When a neutral yttrium vacancy (site 1 of 4) in ScSe7Y4 in Cm (36-atom supercell) is calculated with DFT (PBEsol), the near-Fermi-level density of states (DOS, window half-width ≈ 0.4 eV) is 0.075 states/eV per atom.
When neutral phosphorus on the aluminum site in AlAs3B3P in Pm (32-atom supercell) is calculated with DFT (r2SCAN), the near-Fermi-level density of states (DOS, window half-width ≈ 0.4 eV) is 0.083 states/eV per atom.
When cadmium replacing gallium (site 2 of 2) in AlAs5B2Ga2 in R3m (1 of 6 replaced) is calculated with r²SCAN+D3(BJ) (remark: doubtful), the net spin magnetization integrated over the cell is 0.000 μ_B and the maximum site-projected spin moment is 0.000 μ_B.
When AgAlScZn in F-43m is calculated with optPBE-vdW (remark: doubtful: it includes the strain energy of another functional's geometry), the formation enthalpy is -0.33 eV per atom.
When a neutral silicon vacancy (next to 3 Hf, 5 Si and 2 Ti) in GeHf2Si7Ti2 in C2 (24-atom supercell) is calculated with DFT (r2SCAN), the near-Fermi-level density of states (DOS, window half-width ≈ 0.4 eV) is 0.431 states/eV per atom.
When a (010)-oriented surface of N6TiY5 in C2/m (5.0 Å slab) is calculated with DFT (r2SCAN), the near-Fermi-level density of states (DOS, window half-width ≈ 0.2 eV) is 0.269 states/eV per atom.
We ran DFT (r2SCAN) on CdNaO2Rb in C2/c and found that its effective mass of electrons is 0.34 mₑ.
When the (10-10) surface of CoSn8 in P-62m (20.8 Å film) is calculated with DFT (r2SCAN), the electron work function is 4.34 eV.
When arsenic replacing selenium (site 4 of 7) in Hf2Se7Te3Zr3 in P1 (1 of 14 replaced) is calculated with GAM (remark: doubtful: it includes the strain energy of another functional's geometry), the substitution energy is 1.60 eV.
We ran DFT (PBEsol) on Ni5Pt7 in P2/m (remark: doubtful: it relaxed to a cell whose proportions differ from the given one's by over 8%) and found that its near-Fermi-level density of states (DOS, window half-width ≈ 0.4 eV) is 1.502 states/eV per atom, its spin polarization around the Fermi energy is -33.38 % and its maximum site-projected spin moment is 0.703 μ_B.
We ran DFT (r2SCAN) on Sc substituting for Hf (site 2 of 2) in Hf2Ta3VC6 in P3m1 (1 in 8) (remark: doubtful) and found that its substitution energy is 0.20 eV.
When Ca3Y3AsP2S3 in Cm is calculated with hybrid DFT (HSE06), the mass density is 3.637 g cm⁻³, the average nearest-neighbor distance is 2.822 angstrom, the unit-cell edge length a is 7.012 angstrom, the unit-cell parameter b is 12.14 angstrom, the lattice parameter c is 7.046 angstrom and the angle β between the conventional lattice vectors a and c is 109.4 degrees.